First-principles data

r²SCAN+D3(BJ) gives I6 Pb1 Sn1 (space group R3) (remark: doubtful: it includes the strain energy of another functional's geometry) a ΔH_f of -0.78 eV/atom.